Computed values

1. hexagonal ordered Zr$_{0.75}$Ti$_{0.25}$Sb$_{0.5}$As$_{0.5}$ [P-6m2, no. 187], P3m1 order with 15% unlike pairs: PET-MAD-S 1.6 (machine-learned potential) shear modulus (Hill average) 54.66 GPa, Young's modulus (Hill average) 139.3 GPa, highest zone-centre vibration of the computed cell 269.7 cm⁻¹, Poisson's ratio (Hill average) 0.274, longitudinal speed of sound in a polycrystal 5.063 km/s, transverse speed of sound in a polycrystal 2.823 km/s